Calculated properties

[HSE06 on r²SCAN geometries] low-density amorphous InGaZnO₄ (4.75 g/cm³), In atom (bonded to 5 O; 3.84 Å from the defect) at interstitial H (charge +1; as a hydroxyl; nearest metals Ga at 2.4 Å, Zn at 2.6 Å, Ga at 3.2 Å, In at 3.2 Å and Ga at 3.4 Å) (remark: such values missed their lab check, which had only other elements; a learned potential made the glass; includes a lasting rearrangement of the glass): ¹¹⁵In nuclear quadrupole coupling constant (C_Q) = 243 MHz